We ran GGA-PBE on CdZnTe2 in P3m1 (+2% biaxial strain in the (0001) plane) and found that its electron effective mass m* is 0.06 m0.

When Hf₂GeSiO₈ in C2/m is calculated with LAK, the electron effective mass m* is 0.44 m0.

We ran GGA-PBE on MgCd₂ZnO₄ in P3m1 and found that its electron effective mass m* is 0.12 m0.

When HfZr2TiO8 in Cm is calculated with GLLB-SC, the electron effective mass m* is 1.56 m0.